DFT results

NiTaO4 (space group I41md), (110) surface, 11.6 Å film
functional: PBEsol+U
E_vac − E_VBM: 7.68 eV

Zr2PtSi2 (space group P4/mbm), (100) surface, 6.3 Å film
functional: r2SCAN+SOC
E_vac − E_VBM: 3.78 eV